Calculated properties

Compound & System & Theory & Remark & Result \\
\hline
hydrogenated amorphous silicon carbonitride (SiCN:H) with 39% H (modelled as Si36N22C28H54) & reaction Si-C + H2S → Si-SH + H-C of one molecule with one Si-C bond, at one 1.85 Å bond picked as typical, with the attacked Si bonded to 1 H, 1 N and 2 C, and the leaving C to 1 H and 3 Si at angles of 106°, 110° and 116° to the bond & r2SCAN+rVV10 & this method missed its lab check on reaction energies; the glass is a bond-switching model & ΔGr (T = 25 °C, pi = 1 bar for every gas) 1.91 eV; ΔGr (T = 400 °C, pi = 1 bar for every gas) 2.53 eV; ΔGr (T = 900 °C, pi = 1 bar for every gas) 3.32 eV \\
porous OSG (SiCOH) network of composition Si27C18O45H54 with three Si atoms for every two methyl groups & reaction Si-CH3 + NH3 → Si-NH2 + CH4 of one molecule with one Si-CH3 bond, at one 1.84 Å bond picked for a low transition state, with the attacked Si bonded to 3 O and 1 C, and the leaving C to 3 H and 1 Si at angles of 109°, 112° and 112° to the bond & r2SCAN+rVV10 & this method missed its lab check on reaction energies; the glass is a bond-switching model & ΔG_rxn (25 °C, gas-phase byproduct, each gas at 1 bar) -0.68 eV; ΔG_rxn (400 °C, gas-phase byproduct, each gas at 1 bar) -0.64 eV; ΔG_rxn (900 °C, gas-phase byproduct, each gas at 1 bar) -0.59 eV \\
amorphous Si2N2O & reaction Si-O + H2O → Si-OH + H-O of one molecule with one Si-O bond, at one 1.64 Å bond picked as typical, with the attacked Si bonded to 1 O and 3 N, and the leaving O to 2 Si at an angle of 128° to the bond & r2SCAN+rVV10 & this method missed its lab check on reaction energies; a learned potential made the glass; other bonds change too; the attacked bond doesn't fully break & ΔGr (T = 25 °C, pi = 1 bar for every gas) 1.92 eV; ΔGr (T = 400 °C, pi = 1 bar for every gas) 2.59 eV; ΔGr (T = 900 °C, pi = 1 bar for every gas) 3.46 eV \\
amorphous SiBCN (hydrogen content 8 at.%, cell composition Si28B24N54C8H10) & reaction Si-C + H2O → Si-OH + H-C of one molecule with one Si-C bond, at one 1.81 Å bond picked as typical, with the attacked Si bonded to 2 N and 2 C, and the leaving C to 2 B and 2 Si at angles of 81°, 104° and 132° to the bond & r2SCAN+rVV10 & this method missed its lab check on reaction energies; the glass is a bond-switching model; other bonds change too; this glass's gap and easiest reactions may be those of defects; the attacked bond doesn't fully break & ΔGr (T = 25 °C, pi = 1 bar for every gas) 2.73 eV; ΔGr (T = 400 °C, pi = 1 bar for every gas) 3.37 eV; ΔGr (T = 900 °C, pi = 1 bar for every gas) 4.17 eV \\
phosphorus-doped oxide (PSG) with 1 P per 8 Si (Si32P4O74 cell) & reaction Si-O + HBr → Si-Br + H-O of one molecule with one Si-O bond, at one 1.63 Å bond picked for a low product, with the attacked Si bonded to 4 O, and the leaving O to 2 Si at an angle of 137° to the bond & r2SCAN+rVV10 & this method missed its lab check on reaction energies; the glass is a bond-switching model & ΔGr (T = 25 °C, pi = 1 bar for every gas) 0.41 eV; ΔGr (T = 400 °C, pi = 1 bar for every gas) 0.98 eV; ΔGr (T = 900 °C, pi = 1 bar for every gas) 1.70 eV \\